Simulation summary

compound  space group  case  theory  remark  mean electron mass [m_e]
tetragonal InScAl₂N₄  #119  -  optB86b-vdW  -  0.51
rhombohedral Ba₂LaTaO₆  #148  +1.5% [11̄00] uniaxial strain, lateral dimensions fixed  AM05  doubtful  0.78